Formula & Space group & Functional & Remark & Result \\
\hline
Al$_{6}$PSb$_{4}$As & Pm & r²SCAN & - & harmonic average of the effective mass of holes over crystal directions 0.230 m_e; formation energy referenced to the Pm phases of Al$_{6}$PAs$_{5}$ and Al$_{6}$PSb$_{5}$ 18.30 meV per atom \\
Al$_{2}$CuAgO$_{4}$ & P$\bar{6}$m2 & PBE+D4 & doubtful & harmonic average of the effective mass of holes over crystal directions 7.135 m_e \\
ScSbSeTe$_{2}$ & R3m & LAK & - & harmonic average of the effective mass of holes over crystal directions 0.600 m_e \\
Al$_{2}$Ga$_{3}$PSb$_{3}$As & Cm & GGA-PBE & doubtful: the gap is so narrow that the bands may be inverted & harmonic average of the effective mass of holes over crystal directions 0.071 m_e \\
Cd$_{2}$ZnMgF$_{8}$ & Immm & GGA-PBE & doubtful & harmonic average of the effective mass of holes over crystal directions 2.323 m_e \\
NaSbSeTe & R3m & PBE+D3(BJ) & doubtful & harmonic average of the effective mass of holes over crystal directions 0.461 m_e \\
Bi$_{2}$Sb$_{2}$Se$_{3}$Te$_{3}$ & Cm & WC & - & harmonic average of the effective mass of holes over crystal directions 0.427 m_e \\
ordered In$_{0.8}$Ga$_{0.2}$P & R3m & r²SCAN & - & harmonic average of the effective mass of holes over crystal directions 0.179 m_e \\